When hole transport in corundum-type Mg4O9Ta2 is calculated with HSE06+SOC, the highest power factor normalised by the relaxation time at room temperature is 14 ×10¹⁰ W/(m K² s), the highest power factor normalised by the relaxation time at 600 K is 19 ×10¹⁰ W/(m K² s) and the highest power factor normalised by the relaxation time at 900 K is 18 ×10¹⁰ W/(m K² s).
When n-type carriers in barium hexafluorostannate (BaSnF6) (R-3) is calculated with HSE06+SOC, the highest power factor normalised by the relaxation time at room temperature is 3.2 ×10¹⁰ W/(m K² s), the highest power factor normalised by the relaxation time at 600 K is 8.8 ×10¹⁰ W/(m K² s) and the highest power factor normalised by the relaxation time at 900 K is 15 ×10¹⁰ W/(m K² s).
We ran r²SCAN+rVV10 on LaAgSe2 (P21/c) and found that its average on-site IFC (Ag) is 64 N/m, its average on-site IFC (La) is 94 N/m and its average on-site IFC (Se) is 93 N/m.
When AlFO3Sr2 (P4/nmm) is calculated with r2SCAN, the percent change in lattice parameter a per 1% change in volume is 0.29 and the percent change in lattice parameter c per 1% change in volume is 0.43.
When CaF8Zn3 (Cm) is calculated with r2SCAN, the maximum squared thickness-shear coupling factor is 3.4 %, the highest transverse thin-film piezoelectric coefficient e31,f is 0.38 C m⁻² and the energy-harvesting figure of merit FOM_max is 2.1 GPa.
We ran HSE06+SOC on electrons in Na2Al(OH)4Cl (P4/nmm) and found that its Seebeck coefficient at room temperature and a carrier concentration of 1e+18 cm⁻³ is -394 μV/K, its Seebeck coefficient at room temperature and a carrier concentration of 1e+19 cm⁻³ is -204 μV/K and its Seebeck coefficient at room temperature and a carrier concentration of 1e+20 cm⁻³ is -64 μV/K.
When B2BaSe6 (Cmce) (calculated at 300 K) is calculated with r2SCAN, the wavenumber below which vibrational modes carry 50% of the heat current is 42 1/cm and the wavenumber below which vibrational modes carry 90% of the heat current is 165 1/cm.
When hole transport in Ca2OP2Sr2 (I4/mmm) is calculated with HSE06+SOC, the Seebeck coefficient at 900 K and a carrier concentration of 1e+18 cm⁻³ is 710 μV/K, the Seebeck coefficient at 900 K and a carrier concentration of 1e+19 cm⁻³ is 512 μV/K, the Seebeck coefficient at 900 K and a carrier concentration of 1e+20 cm⁻³ is 316 μV/K and the Seebeck coefficient at 900 K and a carrier concentration of 1e+21 cm⁻³ is 133 μV/K.
When LiO2Ta (P63/mmc) is calculated with r2SCAN, the ν of the strongest IR band is 417 1/cm, the integrated molar absorption coefficient of the strongest IR band is 1285 km/mol, the sum of IR intensities is 2226 km/mol and the wavenumber of the highest-lying longitudinal polar phonon is 720 1/cm.
We ran HSE06+SOC on Al2CaSi2 (P-3m1) and found that its intrinsic conductivity normalised by the relaxation time τ at room temperature is 15 ×10¹⁸ per Ω m s, its intrinsic conductivity normalised by the relaxation time τ at 600 K is 20 ×10¹⁸ per Ω m s and its intrinsic conductivity normalised by the relaxation time τ at 900 K is 28 ×10¹⁸ per Ω m s.
When BaCuLaO4 (I4mm) (calculated at 300 K) is calculated with r2SCAN, the size of cubic forces relative to harmonic forces in per cent for classical thermal motion is 15, the percent of heat-carrying phonon scattering due to four-phonon processes is 18 and the coherences' conductivity κC as a percentage of total lattice thermal conductivity is 9.
When n-type carriers in N11Si6Y3 (P4bm) is calculated with HSE06+SOC, the Seebeck coefficient at room temperature and a carrier concentration of 1e+18 cm⁻³ is -652 μV/K, the Seebeck coefficient at room temperature and a carrier concentration of 1e+19 cm⁻³ is -454 μV/K, the Seebeck coefficient at room temperature and a carrier concentration of 1e+20 cm⁻³ is -261 μV/K and the Seebeck coefficient at room temperature and a carrier concentration of 1e+21 cm⁻³ is -91 μV/K.
We ran r2SCAN on calcite-type aluminum orthoborate and found that its high-frequency edge of the phonon DOS is 1452 1/cm, its ωLO,max at Γ is 1452 1/cm, its average phonon frequency is 616 1/cm, its Debye characteristic temperature from the first moment of the phonon spectrum is 1182 K, its maximum phonon gap is 292 1/cm and its vibrational energy at 0 K is 114.5 meV/atom.
When pyrite-type N2Sn (calculated at 600 K) is calculated with r2SCAN, the wavenumber below which vibrational modes carry 50% of the heat current is 94 1/cm and the wavenumber below which vibrational modes carry 90% of the heat current is 207 1/cm.
When BiGaPt2Zr2 (I-42d) is calculated with r2SCAN, the static εr is 22.
We ran r2SCAN on Pb3SiZr5 (P63/mcm) and found that its Zr RMS displacement per axis at 0 K is 0.038 Å, its Pb RMS displacement per axis at 0 K is 0.031 Å and its Si RMS displacement per axis at 0 K is 0.049 Å.
When Ba2Y(CO3)2F3 (Pbcn) is calculated with r2SCAN, the rms displacement of Ba along the a axis at 298 K is 0.096 Å, the b-axis RMS displacement of Ba at 298 K is 0.089 Å, the square root of the c-axis mean-square displacement (MSD) of Ba at 298 K is 0.083 Å, the rms displacement of Y along the a axis at 298 K is 0.077 Å, the b-axis RMS displacement of Y at 298 K is 0.084 Å and the square root of the c-axis mean-square displacement (MSD) of Y at 298 K is 0.075 Å.
We ran r2SCAN on half-Heusler BiNiSc (calculated at 300 K) and found that its size of cubic forces relative to harmonic forces in per cent for classical thermal motion is 15, its percent of heat-carrying phonon scattering due to four-phonon processes is 6 and its coherences' conductivity κC as a percentage of total lattice thermal conductivity is 0.00.
We ran r²SCAN+rVV10 on Al2SnTe (I-42d) (calculated at 600 K) and found that its size of cubic forces relative to harmonic forces in per cent for classical thermal motion is 26, its percent of heat-carrying phonon scattering due to four-phonon processes is 25 and its coherences' conductivity κC as a percentage of total lattice thermal conductivity is 2.
We ran r²SCAN+SOC on n-type carriers in KOTl (C2/m) and found that its Seebeck coefficient at 600 K and a carrier concentration of 1e+18 cm⁻³ is -537 μV/K, its Seebeck coefficient at 600 K and a carrier concentration of 1e+19 cm⁻³ is -340 μV/K, its Seebeck coefficient at 600 K and a carrier concentration of 1e+20 cm⁻³ is -158 μV/K and its Seebeck coefficient at 600 K and a carrier concentration of 1e+21 cm⁻³ is -40 μV/K.
When hole transport in La2O8Ti2Zn (P-4m2) is calculated with HSE06+SOC, the highest power factor normalised by the relaxation time at room temperature is 15 ×10¹⁰ W/(m K² s), the highest power factor normalised by the relaxation time at 600 K is 36 ×10¹⁰ W/(m K² s) and the highest power factor normalised by the relaxation time at 900 K is 51 ×10¹⁰ W/(m K² s).
When Ba2CaCr2O6 (I4/mmm) is calculated with HSE06, the ε∞ is 4.36, the refractive index is 2.09, the double refraction is 0.185, the reflectivity below the band gap is 0.124 and the electronic polarisability is 19.6 Å³ per formula unit.
We ran PBEsol+U on FeMnO6Ti2 (P1) and found that its static εr is 23.
When holes in Ba2Pd(AsO4)2 (C2/m) is calculated with r²SCAN+SOC (remark: The holes are so heavy that they may hop rather than move in bands, which the calculation assumes), the highest power factor normalised by the relaxation time at room temperature is 10 ×10¹⁰ W/(m K² s), the highest power factor normalised by the relaxation time at 600 K is 11 ×10¹⁰ W/(m K² s) and the highest power factor normalised by the relaxation time at 900 K is 9.7 ×10¹⁰ W/(m K² s).
We ran r²SCAN+SOC on holes in Pr(OH)3 (P63/m) and found that its Seebeck coefficient at room temperature and a carrier concentration of 1e+18 cm⁻³ is 540 μV/K, its Seebeck coefficient at room temperature and a carrier concentration of 1e+19 cm⁻³ is 343 μV/K, its Seebeck coefficient at room temperature and a carrier concentration of 1e+20 cm⁻³ is 162 μV/K and its Seebeck coefficient at room temperature and a carrier concentration of 1e+21 cm⁻³ is 59 μV/K.
We ran r2SCAN on CaN2OW (P1) and found that its powder SHG coefficient is 72.8 pm/V, its largest second-harmonic generation d coefficient for all-parallel polarisations is 114 pm/V and its Miller δ is 0.154 pm/V.
When Ge2MgNa4Se6 (C2) is calculated with r2SCAN (remark: signs depend on the cell's orientation), the d14 is -1.1 pC/N, the d16 is -3.7 pC/N, the d21 is 0.2 pC/N, the d22 is -1.0 pC/N, the d23 is 1.0 pC/N and the d25 is 1.6 pC/N.
When cubic Laves phase Ir2Y is calculated with PBEsol+SOC, the energy below which phonons contribute half of the electrical resistivity at 77 K is 11 meV.
We ran r²SCAN+U on orthorhombic terbium chromite (calculated at 600 K) and found that its lattice component of thermal conductivity (κl) is 4.6 W/m-K, its lattice thermal conductivity κ_pure of isotopically pure material is 4.6 W/m-K, its κL at 100 nm grain size is 3.2 W/m-K, its lattice contribution to the thermal diffusivity is 1.3 mm²/s, its volumetric heat capacity at constant volume is 3.49 MJ/(m³ K) and its specific-heat-weighted anharmonic phonon linewidth in percent of frequency is 3.1.
When AlNi2SbZr2 (I-42d) is calculated with r²SCAN+SOC (remark: The undoped crystal's own electrons and holes change the coefficient by 10 μV/K or more up to 10¹⁹ per cm³ at 600 K and up to 10²⁰ at 900 K, and the second set's often at heavier doping and lower temperature too. Those values, of which some even have their sign reversed, hang on the gap, and on giving electrons and holes the same relaxation time. HSE06 gives these bands a gap of 0.71 eV), the Seebeck coefficient at zero doping and 600 K with 1/τ(E) ∝ DOS(E) is -583 μV/K and the Seebeck coefficient at zero doping and 900 K with 1/τ(E) ∝ DOS(E) is -423 μV/K.
We ran r²SCAN+U on BaO9V4 (P2/c) (calculated at 300 K) and found that its ω at 50% κph accumulation (100 nm grains) is 83 1/cm and its ω at 90% κph accumulation (100 nm grains) is 275 1/cm.
We ran r2SCAN on B2CaO6Ti (R-3) and found that its phonon free energy at 50 K is 98 meV/atom, its phonon free energy at 100 K is 98 meV/atom, its phonon free energy at 200 K is 92 meV/atom, its phonon free energy at 298 K is 80 meV/atom, its phonon free energy at 600 K is 14 meV/atom and its phonon free energy at 1000 K is -125 meV/atom.